Computed values

- Na₂MnTeO₆ [R3], Fe_Mn center, 1 out of 4: r²SCAN theoretical widest gap near the Fermi level 1.037 eV
- Hf₅TiCo₄Li₆ [Amm2]: OFR2 (remark: doubtful: it includes the strain energy of another functional's geometry) energy of mixing from Hf3Co2Li3 and Ti3Co2Li3 in the P-62m structure 6.614 meV/atom
- Hf₃Ta₄C₇ [R3̄m], B_C center (site 4 of 4), 4.76% B doping: r²SCAN density of states within about 0.4 eV of the Fermi level 0.230 states/eV per atom
- SrMg₄Ga₂ [Cmmm], neutral V_Sr center, supercell size: 42 atoms: HISS density of states within about 0.4 eV of the Fermi level 0.368 states/eV per atom
- RbSrSb [P4/nmm], (100) surface, 8.4 Å film: HSE electron affinity 2.44 eV
- Ti₃Te₄(110) surface [C2/m], film 10.7 angstroms in thickness: GGA-PBEsol work function 4.43 eV
- Al₂SiS(110) surface [I4̄2d], film 7.8 angstroms in thickness: HISS ionization potential 5.64 eV
- Ca3Au2AgIn3 [P-62m], (10-10) surface, 20.5 Å film: r²SCAN theoretical band gap 0.00 eV
- Mn₂AlSi(110) surface [P4/mmm], film 6.1 angstroms in thickness: PBEsol+DMFT largest lasting moment of a d shell in the paramagnet 2.719 μB, largest instantaneous moment of a d shell 3.075 μB
- TbB2, (11-20) film, about 8 Å thick, with Sc for the outermost Tb: GGA-PBEsol mean distance to the nearest neighbour 1.999 Å, height between the outermost atoms 6.285 Å, distance from a replaced site to the nearest atom of the rest of the film 2.593 Å
- TiNiCuAl(110) surface [F4̄3m], film 10.4 angstroms in thickness: LDA (remark: doubtful: it includes the strain energy of another functional's geometry) surface energy 2.19 J/m²
- WFe4Zn [F-43m], neutral Fe-on-Zn antisite, 24-atom cell, from the pure elements: AM05 (remark: doubtful: it includes the strain energy of another functional's geometry) defect formation energy 0.32 eV
- In₆P₃As₂Sb [P1], neutral V_In center (site 6 of 6), 36-atom host supercell, chemical potentials taken from the elemental phases: SevenNet-0 (machine-learned potential) defect formation energy 1.61 eV
- ZrTa₂Fe₃(101) surface [P4/mmm], film 11.6 angstroms in thickness: GGA-PBEsol work function 4.10 eV
- In₄Ga₃P₆As [R3m], Ge_P center (site 1 of 6), 1 out of 18: r²SCAN substitution energy 1.31 eV
- VMo2CrN4 [P3m1], (11-20) surface, 6.9 Å film: GGA-PBEsol theoretical band gap 0.00 eV
- SrAuAs(112̄0) surface [P6̄m2], film 4.4 angstroms in thickness: HSE12s (remark: doubtful: this k-mesh is coarse for a metal) ionization potential 3.34 eV
- Ti4Ru5Si [P4/mmm], (110) surface, 8.6 Å film: GGA-PBEsol (remark: doubtful) density of states within about 0.2 eV of the Fermi level 0.600 states/eV per atom
- HfTiV₂Ge₂ [I4mm], Nb_V center, 1 out of 10: GGA-PBEsol density of states within about 0.4 eV of the Fermi level 0.598 states/eV per atom
- Ra₂LaOsO₆ [Fm3̄m]: TM (remark: not the ground state) theoretical band gap 0.17 eV
- TaRh2Zn [I4/mmm], (100) surface, 10.2 Å film: BLYP (remark: doubtful: it includes the strain energy of another functional's geometry) surface energy 1.56 J/m²
- TaMnFeSn [F4̄3m]: MS1 mean electron mass 0.35 electron masses
- Ba₂LaCu₃O₇ [P4mm]: HSE density of states within about 0.4 eV of the Fermi level 0.260 states/eV per atom
- Rb₃KNa₂Bi₂ [P3m1], Te_Bi center (site 1 of 2), 1 out of 8: Hartree-Fock net spin moment of the cell 1 μB, largest spin moment on one atom 0.017 μB